Task: estimate the r²SCAN+U+rVV10 result for CrMo7Br16Cl8 (Cm, No. 8).
Answer: net magnetization 0.00 μB per atom

Task: estimate the r2SCAN result for Ag24OS7F8 (R3).
Answer: net magnetization 0.00 μB per atom

Task: estimate the r²SCAN+rVV10 result for SmAg3Se3 (R-3, No. 148) (remark: 4f moments left out).
Answer: net magnetization 0.00 μB per atom

Q: What does r²SCAN+rVV10 give for Ti6AuZn (Pm-3, No. 200)?
A: The net magnetization is 0.00 μB per atom.

Q: What does r²SCAN+rVV10 give for Ba3SbBO3 (P63/mmc, No. 194)?
A: The net magnetization is 0.00 μB per atom.

Q: What does r2SCAN give for ZnInGaO4 (IGZO) (C2/m, No. 12)?
A: The net magnetization is 0.00 μB per atom.

Q: What does r2SCAN give for CaCo2Ge2 (I4/mmm, No. 139) (remark: the magnetic order is undecided)?
A: The net magnetization is 0.00 μB per atom.

Q: What does r²SCAN+rVV10 give for Y5Ge2Sb2 (Cmce)?
A: The net magnetization is 0.00 μB per atom.

Q: What does r²SCAN+rVV10 give for LiCa8Mn15Sb16 (Cm, No. 8)?
A: The net magnetization is 0.12 μB per atom.

Task: estimate the r²SCAN+rVV10 result for Ti2Ge (P-62m, No. 189).
Answer: net magnetization 0.00 μB per atom

Q: What does r2SCAN give for Ho2Ni3Si5 (Ibam, No. 72) (remark: 4f moments left out)?
A: The net magnetization is 0.00 μB per atom.

Task: estimate the r²SCAN+rVV10 result for RuAuSb6 (C2/m, No. 12).
Answer: net magnetization 0.00 μB per atom

Task: estimate the r2SCAN result for GdWGe (P4/nmm, No. 129).
Answer: net magnetization 2.52 μB per atom

Q: What does r2SCAN give for AgAuO2 (P21/c, No. 14)?
A: The net magnetization is 0.00 μB per atom.

Task: estimate the r2SCAN result for La2Ir3Pb5 (Ibam, No. 72) (remark: the magnetic order is undecided).
Answer: net magnetization 0.00 μB per atom

Q: What does optB86b-vdW give for Ag2HgI2 (C2/m, No. 12)?
A: The net magnetization is 0.00 μB per atom.

Q: What does r2SCAN give for ScRhTe (F-43m)?
A: The net magnetization is 0.00 μB per atom.

Task: estimate the r²SCAN+rVV10 result for Sc3Ni2Ir (P-3m1, No. 164).
Answer: net magnetization 0.02 μB per atom

Task: estimate the r2SCAN result for Au2S (aurous sulfide) (Pn-3m, No. 224).
Answer: net magnetization 0.00 μB per atom

Q: What does r2SCAN give for UVC2 (Pnma, No. 62)?
A: The net magnetization is 0.00 μB per atom.

Task: estimate the r2SCAN result for BaSr2Au8Sn3 (C2/m).
Answer: net magnetization 0.00 μB per atom

Q: What does r2SCAN give for KLaSiO4 (Pnma, No. 62)?
A: The net magnetization is 0.00 μB per atom.

Q: What does r2SCAN give for Ba12V4O19 (P4/m, No. 83) (remark: the magnetic order is undecided)?
A: The net magnetization is 0.11 μB per atom.

Task: estimate the r2SCAN result for CaIrZn3 (Pnma, No. 62).
Answer: net magnetization 0.00 μB per atom

Task: estimate the r2SCAN result for AgPd2PtS4 (P42/m, No. 84).
Answer: net magnetization 0.00 μB per atom

Task: estimate the r2SCAN result for Ta5Ga2Sn (Fmmm, No. 69).
Answer: net magnetization 0.00 μB per atom

Task: estimate the rev-vdW-DF2 result for Ta2Te (P4/nmm).
Answer: net magnetization 0.00 μB per atom

Task: estimate the r²SCANh result for Ag4In3(AsSe6O24)(SeO4)2 (C2/m, No. 12).
Answer: net magnetization 0.00 μB per atom

Q: What does r²SCAN+rVV10 give for YCu2Te3 (C2/m, No. 12)?
A: The net magnetization is 0.00 μB per atom.

Task: estimate the rev-vdW-DF2 result for PdGa8Ge3Br32 (C2/m).
Answer: net magnetization 0.05 μB per atom

Task: estimate the r2SCAN result for Ta5Ni (C2/m, No. 12).
Answer: net magnetization 0.00 μB per atom

Q: What does r²SCAN+rVV10 give for PbLa5Te4 (I4/m)?
A: The net magnetization is 0.00 μB per atom.